Formula & Space group & System & Theory & Remark & E − E$_{FM}$ (FM-initialized reference) [meV per Mn atom] \\
\hline
monoclinic Mg$_{2}$MnIBr$_{5}$ & #8 & antiferromagnetic order between adjacent (010) planes & vdW-DF2 & doubtful: it includes the strain energy of another functional's geometry & -3.88 \\
rhombohedral MnPtS$_{2}$ & #166 & antiferromagnetic order between adjacent (0001) planes & mBEEF & doubtful: it includes the strain energy of another functional's geometry & 17.40 \\
rhombohedral LiGaMn$_{2}$O$_{6}$ & #146 & without spin polarization & r²SCAN & - & 1935 \\
monoclinic MnS$_{6}$F$_{2}$ & #12 & antiferromagnetic order between adjacent (010) planes & BEEF-vdW & doubtful: it includes the strain energy of another functional's geometry & -3.58 \\
hexagonal Y$_{3}$MnAl$_{3}$SiGe & #174 & without spin polarization & HSE & doubtful: it includes the strain energy of another functional's geometry & 1827 \\
tetragonal Sc$_{4}$Mn$_{4}$PbSi$_{3}$ & #107 & antiferromagnetic order between adjacent (110) planes & r²SCAN & doubtful: it includes the strain energy of another functional's geometry & 376.4 \\
Mn2Au10AlIn & I4/mmm & no spin & DFT-LDA & doubtful: it includes the strain energy of another functional's geometry & 1451 \\
tetragonal Cd$_{4}$MnS$_{4}$Se & #82 & without spin polarization & GGA-PBEsol & - & 1926 \\